DFT-PBEsol run on AlBN₂ (010) surface [Cm, monoclinic], film 4.0 angstroms in thickness finished: calculated energy band gap = 1.1 eV
r2SCAN+rVV10 run on SnReS₄ [P6̄m2, hexagonal] finished: density of electronic states g(E) within roughly 0.4 eV on either side of the Fermi level = 0.310 states/eV per atom